First-principles data

Q: What does HSE06 hybrid DFT give for La on Zr's site next to N on O's site in monoclinic ZrO2 [P21/c] (charge +1, spin 1/2, on the O site with 3 Zr at a mean 2.09 Å, about C1 symmetry, nucleus: Zr with 7 O at 2.04 to 2.31 Å, 3.15 Å from the atom with the most spin)?
A: The quadrupole coupling eQVzz/h of ⁹¹Zr is -37.2 MHz, the field-gradient asymmetry η is 0.69, the net spin on the atom (in its Voronoi cell) is 0.011 electrons, the net s spin on the atom (in its PAW sphere) is 0.002 electrons, the net p spin on the atom (in its PAW sphere) is 0.001 electrons and the net d spin on the atom (in its PAW sphere) is 0.006 electrons.

Task: estimate the HSE06 hybrid DFT result for Sc on Hf's site next to a vacancy of O in HfZrO4 [Pc] (polar orthorhombic phase, Hf and Zr in alternate (001) planes, charge 0, spin 1/2, on the O site with 2 Hf and 1 Zr at a mean 2.11 Å, about C1 symmetry, nucleus: Zr with 7 O at 2.04 to 2.28 Å, 3.54 Å from the atom with the most spin).
Answer: quadrupole coupling eQVzz/h of ⁹¹Zr 23.0 MHz, field-gradient asymmetry η 0.27, net spin on the atom (in its Voronoi cell) 0.006 electrons, net s spin on the atom (in its PAW sphere) 0.002 electrons and net d spin on the atom (in its PAW sphere) 0.004 electrons

Q: What does DD-PBE0 on HSE06 geometries give for Zr on Hf's site next to Zr on Hf's site in monoclinic HfO2 [P21/c] (charge -1, spin 1/2, about C1 symmetry, nucleus: Zr with 7 O at 2.09 to 2.30 Å, part of the defect and with the most spin) (remark: not checked against measurements)?
A: The quadrupole coupling eQVzz/h of ⁹¹Zr is -18.1 MHz.

Task: estimate the DD-PBE0 on HSE06 geometries result for Al on Si's site next to N on O's site in ZrSiO4 [I41/amd] (charge +3, spin 1/2, about C1 symmetry, nucleus: Zr with 8 O at 2.08 to 2.65 Å, 3.44 Å from the atom with the most spin).
Answer: quadrupole coupling eQVzz/h of ⁹¹Zr -42.8 MHz and net spin on the atom (in its Voronoi cell) 0.012 electrons

Q: What does DD-PBE0 on HSE06 geometries give for the Zr–Si complex (Zr_Al–Si_Al) in wurtzite AlN (charge +1, spin 1/2, about C1 symmetry, nucleus: Zr with 5 N at 2.03 to 2.73 Å, part of the defect and with the most spin) (remark: not checked against measurements)?
A: The quadrupole coupling eQVzz/h of ⁹¹Zr is -21.0 MHz.

Q: What does HSE06 hybrid DFT give for Zr on a lattice site in diamond (C) (charge +1, spin 1/2, about Cs symmetry, nucleus: Zr with 12 C at 1.90 to 2.65 Å, part of the defect, 1.9 Å from the atom with the most spin)?
A: The quadrupole coupling eQVzz/h of ⁹¹Zr is 33.4 MHz, the field-gradient asymmetry η is 0.45, the net spin on the atom (in its Voronoi cell) is 0.164 electrons, the net s spin on the atom (in its PAW sphere) is 0.009 electrons, the net p spin on the atom (in its PAW sphere) is 0.017 electrons and the net d spin on the atom (in its PAW sphere) is 0.148 electrons.

Q: What does r²SCAN on HSE06 geometries give for the Zr–Al complex (Zr_La–Al_La) in A-La₂O₃ (charge 0, spin 1/2, about Cs symmetry, nucleus: Zr with 5 O at 2.05 to 2.34 Å and 1 Al at 3.12 Å, part of the defect and with the most spin) (remark: not checked against measurements; this charge is never the stable one)?
A: The quadrupole coupling eQVzz/h of ⁹¹Zr is -72.6 MHz.